r²SCAN+U run on MnK₂P₂O₇ (No. 14) finished: c-axis hole effective mass = 11 m₀, b-axis hole effective mass = 34 m₀